Simulation summary

| compound | space group | functional | result |
|---|---|---|---|
| wendwilsonite (Ca2Mg(AsO4)2·2H2O) | - | r2SCAN | electron density of states mass 0.48 m_e; effective density of conduction states at 300 K 8.3e+18 per cm³; distance to the next conduction band 0.72 eV; hole mass 7.2 m_e; hole density of states mass 9.8 m_e; effective density of valence states at 300 K 7.7e+20 per cm³ |
| NiV2S4 | Fd-3m, #227 | HSE06 | calculated band gap 0.7 eV |